According to HSE06, AmReH9 (P63/mmc) has a computed energy band gap of 1.32 eV.